Q: What does transition-state theory on PBE0-D3(BJ) give for the gas-phase reaction SiMe3(NMe2) + NH3 → SiMe3(NH2) + HNMe2 (remark: not checked against measurements; the barrier from the reactants' complex may be much higher)?
A: The log10 of the reaction frequency per molecule (s⁻¹) in 100 Pa of co-reactant at 200 °C is -12.4, the log10 of the reaction frequency per molecule (s⁻¹) in 100 Pa of co-reactant at 300 °C is -10.0 and the log10 of the reaction frequency per molecule (s⁻¹) in 100 Pa of co-reactant at 400 °C is -8.2.

Q: What does transition-state theory on CCSD(T)//PBE0-D3(BJ) give for the gas-phase reaction TiCp2Cl2 + H2 → TiCp2HCl + HCl (remark: not checked against measurements)?
A: The log10 of the reaction frequency per molecule (s⁻¹) in 100 Pa of co-reactant at 200 °C is -11.4, the log10 of the reaction frequency per molecule (s⁻¹) in 100 Pa of co-reactant at 300 °C is -8.8 and the log10 of the reaction frequency per molecule (s⁻¹) in 100 Pa of co-reactant at 400 °C is -6.9.